Calculated properties

Within r2SCAN molecular dynamics, a struck Sb lattice atom in Sb2Te3 (tetradymite-type (R-3m), 6-fold Te coordination of the PKA, 140 atoms, 0 K, r2SCAN+rVV10 lattice constants, PKA launched ~3° from the bond vector to one neighbour, 3° from the nearest PKA→neighbour bond vector, polar angle 54° from c, passing 0.1 Å from the Te atom 3.0 Å along its path) (remark: not checked against measurements; from the kinematics of one head-on collision with a free atom) is found to have a minimum H ion energy to give the threshold recoil (for any lasting damage) of 421 eV, a minimum He ion energy to give the threshold recoil (for any lasting damage) of 111 eV, a minimum B ion energy to give the threshold recoil (for any lasting damage) of 45.7 eV, a minimum F ion energy to give the threshold recoil (for any lasting damage) of 29.3 eV, a minimum Ar ion energy to give the threshold recoil (for any lasting damage) of 18.4 eV and a minimum As ion energy to give the threshold recoil (for any lasting damage) of 14.5 eV.
Within rev-vdW-DF2, H2O2 adsorbate on θ-TaN(0001) with 100% NH occupancy of the next N layer sites (molecular adsorption, coverage 1.12 nm⁻²) (remark: not checked against measurements; an idealized termination) is found to have an adsorption energy (negative if bound) of -0.38 eV.